{"formula": "Sr2CoO3Br", "sg": "P21/m", "xc": "r2SCAN+U+rVV10", "mass density [g cm⁻³]": 5.19}
{"formula": "MnCoNiF6", "sg": "P312, #149", "xc": "r2SCAN+U", "mass density [g cm⁻³]": 4.54, "decomposition energy (negative if stable) [meV atom⁻¹]": 44}
{"formula": "zircon (ZrSiO4)", "experiment": "density 4500 kg/m³ (zircon)", "xc": "r2SCAN+rVV10", "mass density [g cm⁻³]": 4.66, "decomposition energy (negative if stable) [meV atom⁻¹]": -51, "crystal binding energy relative to isolated atoms [eV atom⁻¹]": 7.18}
{"formula": "PbPt2Ba", "sg": "P63/mmc, #194", "xc": "r²SCAN", "mass density [g cm⁻³]": 11.38, "crystal binding energy relative to isolated atoms [eV atom⁻¹]": 4.63, "DOS at the Fermi level [per eV per atom]": 0.46}
{"formula": "YCa", "sg": "Pm-3m, #221", "xc": "GGA-PBE", "mass density [g cm⁻³]": 2.99, "decomposition energy (negative if stable) [meV atom⁻¹]": 170, "crystal binding energy relative to isolated atoms [eV atom⁻¹]": 2.88, "DOS at the Fermi level [per eV per atom]": 1.80}
{"formula": "TaNbSi", "sg": "P4/mbm", "xc": "GGA-PBE", "mass density [g cm⁻³]": 10.23, "decomposition energy (negative if stable) [meV atom⁻¹]": 20, "crystal binding energy relative to isolated atoms [eV atom⁻¹]": 7.14, "DOS at the Fermi level [per eV per atom]": 0.58}
{"formula": "Ir7Mg4As6", "sg": "Im-3m, #229", "xc": "r²SCAN", "mass density [g cm⁻³]": 11.76, "decomposition energy (negative if stable) [meV atom⁻¹]": 6, "crystal binding energy relative to isolated atoms [eV atom⁻¹]": 4.85, "DOS at the Fermi level [per eV per atom]": 0.35}
{"formula": "La3Al", "sg": "R-3m", "experiment": "La3Al (hexagonal, P63/mmc): density 5.971 g/cm³ (X-ray density)", "xc": "r²SCAN", "mass density [g cm⁻³]": 5.93, "crystal binding energy relative to isolated atoms [eV atom⁻¹]": 4.08, "DOS at the Fermi level [per eV per atom]": 1.144}
{"formula": "KYC2O6", "sg": "C2/c, #15", "xc": "r²SCAN", "mass density [g cm⁻³]": 3.17, "crystal binding energy relative to isolated atoms [eV atom⁻¹]": 6.05}
{"formula": "MnVO7S", "sg": "P21, #4", "xc": "r2SCAN+rVV10", "mass density [g cm⁻³]": 3.03, "crystal binding energy relative to isolated atoms [eV atom⁻¹]": 5.10}
{"formula": "ordered Zr0.75Ti0.25O2", "sg": "I-42m, #121", "xc": "r²SCAN", "mass density [g cm⁻³]": 5.61, "decomposition energy (negative if stable) [meV atom⁻¹]": 22, "crystal binding energy relative to isolated atoms [eV atom⁻¹]": 7.32}
{"formula": "Sn5ZnNa2", "sg": "I-42d, #122", "xc": "GGA-PBE", "mass density [g cm⁻³]": 4.97, "crystal binding energy relative to isolated atoms [eV atom⁻¹]": 2.53}
{"formula": "SbSiI7", "sg": "P-3, #147", "xc": "r2SCAN+rVV10", "mass density [g cm⁻³]": 4.46, "decomposition energy (negative if stable) [meV atom⁻¹]": 22, "crystal binding energy relative to isolated atoms [eV atom⁻¹]": 2.34}
{"formula": "MnCr5O16", "sg": "P21/c", "xc": "r2SCAN+U", "mass density [g cm⁻³]": 3.16, "decomposition energy (negative if stable) [meV atom⁻¹]": 40}
{"formula": "Sn3Sr5", "sg": "I4/mcm, #140", "xc": "r²SCAN", "mass density [g cm⁻³]": 4.33, "decomposition energy (negative if stable) [meV atom⁻¹]": 4, "crystal binding energy relative to isolated atoms [eV atom⁻¹]": 3.10, "DOS at the Fermi level [per eV per atom]": 0.17}
{"formula": "Co3Fe2La", "sg": "P6/mmm, #191", "xc": "GGA-PBE", "mass density [g cm⁻³]": 7.92, "decomposition energy (negative if stable) [meV atom⁻¹]": 33, "crystal binding energy relative to isolated atoms [eV atom⁻¹]": 4.90, "DOS at the Fermi level [per eV per atom]": 0.69}